Computed values

rVV10 run on C₂₀H₁₂N₄S₄ (C2/c), at 3 GPa (remark: without LO-TO splitting) finished: maximum zone-center phonon frequency (no LO-TO splitting) = 3199 cm⁻¹
HSE06 run on Ti₂CrN₃ (I4/mmm), under biaxial strain of -2.25% in the (001) plane finished: maximum atom-resolved spin moment = 2.364 μ_B
PET-OMat-S (machine-learned potential) run on Li₄Sc₃InTe₈ (C2/m) finished: formation energy from the elements = -0.99 eV per atom
r2SCAN+rVV10 run on Ti₂PtTe₆ (C2/m), at 6 GPa finished: near-Fermi-level density of states (DOS, window half-width ≈ 0.2 eV) = 0.518 states/eV per atom
MACE-MPA-0 (machine-learned potential) run on Ce₂ZnNiN (P4/mmm) finished: V/N = 18.4 Å^3/atom
PET-OMAD-S (machine-learned potential) run on InGa₃PNSb₂ (Pmm2) finished: formation energy from the elements = 0.02 eV per atom
PET-MAD-S 1.6 (machine-learned potential) run on CaSiCl₆ (Fm3̄m) (remark: without LO-TO splitting) finished: maximum zone-center phonon frequency (no LO-TO splitting) = 380 cm⁻¹
r2SCAN run on Ir₇Hg (Fm3̄m), under biaxial strain of -1% in the (111) plane finished: calculated band gap = 0.00 eV